Simulation summary

Ca2Na3O6Ta (Fddd), point defect S_O (site 1 of 2), substitution level 1/12 by B3LYP => calculated max. energy gap near E_F 5.000 eV, calculated E_gap (HOMO-LUMO) 5.000 eV
LaNi10Sc (Pmmm) by WC => density of states N(E) averaged over approximately E_F ± 0.4 eV 1.254 states/eV per atom, spin polarization near the Fermi level -24.52 %, max. atomic spin moment m_s 0.327 Bohr magnetons
Ge4Si5Sn3 (Cm) by r2SCAN+SOC => density of states N(E) averaged over approximately E_F ± 0.4 eV 0.084 states/eV per atom
Br6Na3V (C2), (100) face, slab thickness = 13.4 Å by r2SCAN+D3(BJ) => valence band maximum below the vacuum level 6.02 eV
CoS2 (Pa-3), (001) surface, 5.4 Å film by GGA-PBEsol => max. atomic spin moment m_s 0.798 Bohr magnetons
Ca2FP (Pmmn), (010) face, slab thickness = 6.4 Å by LDA => work function Φ 2.10 eV
Ba2S3Sr (P-3m1) by AM05 => frequency of the lowest Γ-point optical mode (negative values denote imaginary frequencies) 66.61 cm⁻¹
AgPtSr6 (R-3) by MACE-MPA-0 (machine-learned potential) => ΔH_mix relative to Sr3Pt (R-3c) and Sr3Ag (R-3c) -9.059 meV per atom